## Fe1 Mn5 Ni6 in C2/m
HSE06 results
remark: doubtful: it includes the strain energy of another functional's geometry
energy of mixing from NiFe and NiMn in the P2/m structure: 11.84 meV/atom

## Ni2MnFe in C2
HSE06 results
remark: doubtful: it includes the strain energy of another functional's geometry
energy of mixing from NiFe and NiMn in the P2/m structure: -0.926 meV/atom